Simulation summary

* Y2Ni4Sn3 [Cmce]: DFT (r2SCAN) optical dielectric constant (real part, 633 nm) -0.65, imaginary part of the dielectric constant at a wavelength of 633 nm 14
* Al2Pt4ZrHf [P-6m2, No. 187]: DFT (r2SCAN) optical dielectric constant (real part, 633 nm) 7.5, imaginary part of the dielectric constant at a wavelength of 633 nm 12
* Au2LaSr [P4/mmm, No. 123]: DFT (r2SCAN) optical dielectric constant (real part, 633 nm) -8.0, imaginary part of the dielectric constant at a wavelength of 633 nm 11
* Al3Hf3N [Fd-3m, No. 227]: DFT (r2SCAN) optical dielectric constant (real part, 633 nm) 3.9, imaginary part of the dielectric constant at a wavelength of 633 nm 15
* Ti2Ni9Zn [P4/mmm]: DFT (r2SCAN) optical dielectric constant (real part, 633 nm) -8.0, imaginary part of the dielectric constant at a wavelength of 633 nm 42
* Fe4V [I4/m, No. 87]: DFT (r2SCAN) optical dielectric constant (real part, 633 nm) 7.1, imaginary part of the dielectric constant at a wavelength of 633 nm 23
* Bi3Au4Pd2 [C2/m, No. 12]: DFT (r2SCAN) optical dielectric constant (real part, 633 nm) -1.9, imaginary part of the dielectric constant at a wavelength of 633 nm 22
* Y2Pt3CuGe4 [P-4m2]: DFT (r2SCAN) optical dielectric constant (real part, 633 nm) -4.0, imaginary part of the dielectric constant at a wavelength of 633 nm 12
* CoCaC [P2_1/c, No. 14]: DFT (r2SCAN) optical dielectric constant (real part, 633 nm) 3.6, imaginary part of the dielectric constant at a wavelength of 633 nm 14
* Ni8GaSb2 [C2/m]: DFT (r2SCAN) optical dielectric constant (real part, 633 nm) -6.4, imaginary part of the dielectric constant at a wavelength of 633 nm 18
* Mo3TaZr2 [R-3m, No. 166]: DFT (r2SCAN) optical dielectric constant (real part, 633 nm) 1.6, imaginary part of the dielectric constant at a wavelength of 633 nm 38
* AlBaSi [P-6m2, No. 187]: DFT (r2SCAN) optical dielectric constant (real part, 633 nm) 10, imaginary part of the dielectric constant at a wavelength of 633 nm 10